DFT results

We ran SevenNet-0 (machine-learned potential) on Cu6SnGe (P-6m2) and found that its G_VRH is 20.58 GPa, its E_VRH is 58.31 GPa, its C11 is 135.8 GPa, its C12 is 99.21 GPa, its C13 is 104.4 GPa and its C33 is 168.5 GPa.